DFT results

1. N2Zr (I4/mcm, No. 140): r²SCAN+rVV10 mass per unit volume 6.61 g/cc, E_compound − E_competing phases 422 meV atom⁻¹, cohesive energy E_c 6.24 eV atom⁻¹, N(E_F) 0.13 per eV per atom
2. BMo2Si3Zr3 (P63/mcm, No. 193): r2SCAN mass per unit volume 6.67 g/cc, E_compound − E_competing phases 78 meV atom⁻¹, cohesive energy E_c 6.15 eV atom⁻¹, N(E_F) 0.42 per eV per atom
3. Al3LiNi2 (P-3m1, No. 164): r2SCAN mass per unit volume 4.69 g/cc, E_compound − E_competing phases 4 meV atom⁻¹, cohesive energy E_c 4.15 eV atom⁻¹, N(E_F) 0.25 per eV per atom
4. RaIn2Ga2 (I4/mmm): r2SCAN mass per unit volume 7.30 g/cc, E_compound − E_competing phases 5 meV atom⁻¹, cohesive energy E_c 2.83 eV atom⁻¹, N(E_F) 0.18 per eV per atom
5. CaMg2Pd (Cmcm, No. 63): r2SCAN mass per unit volume 3.51 g/cc, E_compound − E_competing phases -10 meV atom⁻¹, cohesive energy E_c 2.88 eV atom⁻¹, N(E_F) 0.56 per eV per atom
6. C2CoLa (Cc, No. 9): r2SCAN mass per unit volume 6.82 g/cc, E_compound − E_competing phases -64 meV atom⁻¹, cohesive energy E_c 6.28 eV atom⁻¹, N(E_F) 0.08 per eV per atom
7. O3SnTi (R3m, No. 160): r²SCAN+rVV10 mass per unit volume 5.72 g/cc, E_compound − E_competing phases 99 meV atom⁻¹, cohesive energy E_c 5.88 eV atom⁻¹
8. B2Ti3 (P4/mbm, No. 127): r2SCAN mass per unit volume 4.64 g/cc, E_compound − E_competing phases 77 meV atom⁻¹, cohesive energy E_c 5.92 eV atom⁻¹, N(E_F) 0.52 per eV per atom